Calculated properties

rigid-ion Morse (force field) run on SnTiSr2O6 (100) (I4/m), 8.4 Å slab (remark: doubtful) finished: surface energy = 1.65 J/m2
DFT (PBEsol) run on ScP (11-20) (P6_3/mmc), 5.5 Å slab finished: surface energy = 1.68 J/m2